Computed values

With PBEsol, we obtain for SnPtS2Te2 (Imm2) a N(E) within ~0.4 eV of E_F of 0.283 states/eV per atom. With OFR2, we obtain for a substitutional O impurity at the Se site (site 3 of 4) in 4H(a)-TaSe2 (dopant: O, 3.12%) (remark: doubtful: the cells may differ in a second way, such as a distortion that only some of them made, so their differences needn't come from the stated change) a N(E) within ~0.4 eV of E_F of 0.625 states/eV per atom. With HSE06, we obtain for HfZrWIr (F-43m) a N(E) within ~0.4 eV of E_F of 0.721 states/eV per atom. With r2SCAN+SOC, we obtain for a neutral Ti-on-Zr antisite in ZrTiNb2N4 (P3m1) (32-atom cell) a N(E) within ~0.4 eV of E_F of 0.324 states/eV per atom. Calculations on a substitutional Sn impurity at the Ga site in BaGa (I4/mmm, No. 139) (dopant: Sn, 6.25%) with PBEsol (remark: doubtful: the cells may differ in a second way, such as a distortion that only some of them made, so their differences needn't come from the stated change) yield a N(E) within ~0.4 eV of E_F of 0.715 states/eV per atom. Calculations on Mg4IrPtAl2 (P-6m2, No. 187) with PBEsol yield a N(E) within ~0.4 eV of E_F of 0.448 states/eV per atom. Calculations on LaCuO3 (Imma, No. 74) with r2SCAN+rVV10 yield a N(E) within ~0.4 eV of E_F of 0.239 states/eV per atom. Calculations on a neutral Zn antisite on the Ti site (site 3 of 3) in Ti5Ru4Zn (P4/mmm, No. 123) (calculated in a cell of 40 atoms) with HISS yield a N(E) within ~0.4 eV of E_F of 0.225 states/eV per atom. Calculations on a neutral vacancy on the Sr sublattice in SrMg2Pd (Cmcm, No. 63) (calculated in a cell of 32 atoms) with BEEF-vdW yield a N(E) within ~0.4 eV of E_F of 0.528 states/eV per atom. With HSE06, we obtain for neutral interstitial W in Ti2W2N3 (I4/mmm, No. 139) (calculated in a cell of 35 atoms) a N(E) within ~0.4 eV of E_F of 0.319 states/eV per atom. Calculations on the neutral H interstitial in LaFeIn5 (P4/mmm, No. 123) (calculated in a cell of 28 atoms) with r2SCAN (remark: not the ground state) yield a N(E) within ~0.4 eV of E_F of 0.482 states/eV per atom, a degree of spin polarisation around E_F of -18.68 %, a total spin magnetic moment of the cell of 7.113 Bohr magnetons and a largest local magnetic moment (spin contribution) of 2.313 Bohr magnetons. Calculations on CaYPt4In2 (P-6m2, No. 187) with MS1 yield a N(E) within ~0.4 eV of E_F of 0.438 states/eV per atom.